Crystal & Case & Theory & Remark & Result \\
\hline
gas-phase formation of SnH$_3$Cl and BH$_2$Cl from SnH$_2$Cl$_2$ and BH$_3$ via ligand exchange & - & ωB97M-V//ωB97X-D3(BJ) & - & Eckart transmission coefficient for the highest-energy transition state at 100 °C 1; Eckart transmission coefficient for the highest-energy transition state at 200 °C 1; Eckart transmission coefficient for the highest-energy transition state at 300 °C 1; Eckart transmission coefficient for the highest-energy transition state at 400 °C 1 \\
pre-reaction complex of the gas-phase ligand exchange HfH$_2$Cl$_2$ + BH$_3$ → HfH$_3$Cl + BH$_2$Cl & spin singlet & ωB97X-D3(BJ) & - & entropy relative to the separated reactants at 298 K and 1 bar -144.3 J/(mol K); bond length d_Hf–B of the additional bond between the two reacting species 2.28 angstrom; Mayer bond order (MBO) of the additional Hf–B bond linking the reactants 0.56; bond length d_Hf–H of the additional bond between the two reacting species 2.11 angstrom; Mayer bond order (MBO) of the additional Hf–H bond linking the reactants 0.30; bond length d_H–B of the additional bond between the two reacting species 1.25 angstrom \\
gallium(III) nitride & substitutional Mn on the Ga site next to substitutional Ge on the Ga site (Mn$_{\mathrm{Ga}}$–Ge$_{\mathrm{Ga}}$), charge +1, spin 2, about C1 symmetry, nucleus: Ga with 4 N at 1.93 to 1.98 Å, 3.18 Å from the atom with the most spin & PBEsol on HSE06 geometries & - & ⁶⁹Ga quadrupole coupling constant 10.0 MHz; Voronoi spin population of the atom 0.010 electrons \\
m-zirconium oxide & substitutional Os on the Zr site (Os$_{\mathrm{Zr}}$), charge -1, spin 1/2, about C1 symmetry, nucleus: Zr with 7 O at 2.04 to 2.29 Å, 3.34 Å from the atom with the most spin & DD-PBE0 on HSE06 geometries & - & Voronoi spin population of the atom 0.001 electrons \\
Ga-Zn-O in the amorphous phase (Ga:Zn at. ratio 1:2) & Ga atom (with a share of the trapped electrons; neighbours O at 1.87, 1.89 and 1.99 Å; nearest metal Zn at 2.40 Å; 1.77 Å from the defect) at an O vacancy with one H 3.8 Å away (charge -1; as H on metal; the missing O was bonded to 2 Ga and 1 Zn; the metals nearest to the vacant site are Zn at 1.7 Å, Ga at 1.8 Å, Zn at 2.1 Å, Zn at 2.4 Å and Zn at 2.8 Å) & r2SCAN meta-GGA & not checked against measurements; a learned potential made the glass; metals trap two of the electrons, and in HSE06 such forms are almost never as stable as charge +1; without the cell's charged background, about 0.2 eV higher per unit of positive charge; with the core hole its sign may differ & Ga 1s BE shift (initial state only) vs. mean Ga BE of the defect-free film 0.01 eV; initial-state ΔBE(Ga 1s) vs. the same atom without the defect -0.41 eV \\
Ti substituting for Al at the coincidence interface of IrAl(110) with O-terminated α-quartz SiO2(0001) & most stable site, one solute atom per 1.27 nm², matched at 10:6 surface cells, rotated by 0°, SiO2 strained by 1.4% and -0.6% & r2SCAN meta-GGA & an idealized interface, with no sites tried inside the SiO2; the partner has distorted; the host has moments that may be an artifact & distance from the Ti solute to the nearest O atom 1.82 angstrom; net atomic charge of the Ti solute (Bader) 1.97 e; site volume of the Ti solute from Voronoi tessellation 12.8 Å³ \\
clean (110) surface of tantalum & surface Ta atom (bonded to 10 Ta, and to Cl of the adsorbate; 0.1 Å above the adsorbate-free surface's top heavy atom; one of 4 alike) beside reacted SiHCl3 (split into ClSi (on Ta), H (on Ta) and 2 × Cl (on Ta)), surface concentration Γ = 0.81 nm⁻² & r2SCAN+rVV10 & other products may be lower & shortest Ta–Ta bond 2.75 angstrom; largest bonded Ta–Ta distance 3.42 angstrom; interatomic distance of the Ta-Cl bond (substrate to adsorbate) 2.56 angstrom \\
gaseous SiMe(OMe) & name: methoxo(methyl)silicon & binary-encounter-Bethe (BEB) theory on G0W0 levels//ωB97X-D3(BJ) & not checked against measurements & total electron impact ionisation cross-section at 10 eV 0.351 Å²; total electron impact ionisation cross-section at 12 eV 0.847 Å²; total electron impact ionisation cross-section at 15 eV 2.04 Å²; total electron impact ionisation cross-section at 20 eV 4.63 Å²; total electron impact ionisation cross-section at 30 eV 8.26 Å²; total electron impact ionisation cross-section at 50 eV 11.1 Å² \\
gaseous VCp(OH) & name: (cyclopentadienyl)(hydroxo)vanadium & ωB97X-D3(BJ) & - & centre-to-ligand V–C distance 2.273 angstrom; internuclear separation R(V–O) 1.806 angstrom; Cp(centroid)–V–O angle 180 deg \\
gaseous SnH3Ph & name: trihydrido(phenyl)tin & binary-encounter-Bethe (BEB) theory on G0W0 levels//ωB97X-D3(BJ) & this method missed its lab check & maximum total ionisation cross section by electron impact 19.4 Å² \\
amorphous InGaZnO_x (In/Ga/Zn molar ratio 2/1/2) & Ga atom (neighbours O at 1.79, 1.82, 1.84 and 1.90 Å; nearest metal In at 2.83 Å; 2.52 Å from the defect) at an O vacancy (charge +2; the missing O was bonded to 2 In, 1 Ga and 1 Zn; nearest metals Zn at 2.0 Å, Ga at 2.5 Å, In at 2.6 Å, In at 2.7 Å and Ga at 2.8 Å) & r2SCAN ΔSCF & not checked against measurements; a learned potential made the glass; without the cell's charged background, about 0.2 eV higher per unit of positive charge & ΔBE(Ga 2p) relative to the Ga mean in the defect-free film 0.27 eV \\
(111) face of bare gold & ordered monolayer of the thiol C11H24OS (R-SH → RS* + ½ H2, R = 11-hydroxyundecyl) & r2SCAN+rVV10 on rev-vdW-DF2 geometries & this kind of calculation missed its lab check; without the metal adatoms that real thiolates bind; without the herringbone reconstruction & grafting density giving the lowest per-molecule energy (of 3.92, 4.58 and 5.49) 4.58 molecules/nm² \\